DFT results

Crystal, Space group, Method, Shear elastic modulus [GPa], Young's modulus E [GPa]
HfW3O8, P3m1, r2SCAN+U, 119, 302
Co₂Fe₃, "I4/mmm, no. 139", r2SCAN, 107, 272
Ti₂ZrB₆, "P6/mmm, no. 191", r2SCAN, 250, 564
CuLuO₂, "P6₃/mmc, no. 194", r2SCAN+U, 39, 106